Computed values

crystal, symmetry, case, measured, method, remark, result
zinc-blende HfC, -, "uniaxial ε_[001] = +3%, ε_⊥ = 0", -, GGA-PBE, doubtful, hole mass (harmonic mean over directions) 0.776 m_e
GaVC₂, No. 8, "(001) biaxial strain, ε = +1.5%", -, GGA-PBEsol, -, "hole mass (harmonic mean over directions) 1.555 m_e; energy relative to the unstrained cell 4.342 meV/atom; mean in-plane stress, positive in tension 3.906 GPa"
zinc-blende GaAs, F-43m, -, hole mass = 0.48 m_e (density-of-states), GGA-PBEsol, -, hole mass (harmonic mean over directions) 0.065 m_e
WMoS2Te2, Cm, +0.75% biaxial strain in the (100) plane, -, r2SCAN+D3(BJ), -, "hole mass (harmonic mean over directions) 1.212 m_e; energy relative to the unstrained cell 1.372 meV/atom; mean in-plane stress, positive in tension 1.393 GPa"
Ba₂ScTaO₆, No. 25, "(010) biaxial strain, ε = -1%", -, LAK, doubtful, hole mass (harmonic mean over directions) 1.673 m_e
HfO₂, No. 137, "(100) biaxial strain, ε = -1.2%", -, GGA-PBEsol, doubtful, hole mass (harmonic mean over directions) 2.109 m_e
KLaZr2O6, P4/mmm, -, -, GGA-PBEsol, doubtful, hole mass (harmonic mean over directions) 1.594 m_e
RbLiCd₂Cl₆, No. 123, under 3 GPa pressure, -, BLYP, doubtful, hole mass (harmonic mean over directions) 0.631 m_e
GeSi₂N₄, No. 11, under 10 GPa pressure, -, GGA-PBEsol, -, hole mass (harmonic mean over directions) 1.110 m_e
GaAl₅P₆, No. 8, -, -, GLLB-SC, -, hole mass (harmonic mean over directions) 0.364 m_e
Zn₄SSe₂Te, No. 6, -, -, GGA-PBE, -, hole mass (harmonic mean over directions) 0.244 m_e
Al₄PAsSb₂, No. 8, -, -, GGA-PBEsol, -, hole mass (harmonic mean over directions) 0.210 m_e
YInN₂, No. 164, -, -, GGA-PBEsol, -, hole mass (harmonic mean over directions) 0.437 m_e
AlNbC₂, No. 186, -, -, LDA, doubtful: the gap is so narrow that the bands may be inverted, hole mass (harmonic mean over directions) 0.539 m_e
HfZr₃O₈, No. 111, "(110) biaxial strain, ε = -1%", -, GGA-PBEsol, doubtful, hole mass (harmonic mean over directions) 1.538 m_e
WMoSe2Te2, Imm2, -, -, PBE+D3(BJ), -, hole mass (harmonic mean over directions) 1.283 m_e
GaAlO₃, No. 8, -, -, WC, -, hole mass (harmonic mean over directions) 3.374 m_e
HfTi3O8, C2/m, "+1.5% uniaxial strain along [001], other dimensions held", -, WC, -, hole mass (harmonic mean over directions) 3.219 m_e
Sr₂ZrTiO₆, No. 38, -, -, GGA-PBEsol, doubtful, hole mass (harmonic mean over directions) 1.391 m_e
YScGa₂O₆, No. 14, "(001) biaxial strain, ε = -1%", -, LDA, -, hole mass (harmonic mean over directions) 1.144 m_e
SnCdSe₂, -, atomically thin sheet, -, WC, -, hole mass (harmonic mean over directions) 0.666 m_e
Ga₅AlP₆, No. 8, "(001) plane strained biaxially by +2%, remaining dimensions unchanged", -, GLLB-SC, -, hole mass (harmonic mean over directions) 0.263 m_e
CO₂, No. 5, "(001) biaxial strain, ε = -4.5%", -, GGA-PBEsol, doubtful, hole mass (harmonic mean over directions) 3.464 m_e
SnHfS₄, No. 164, -, -, AM05, -, hole mass (harmonic mean over directions) 0.719 m_e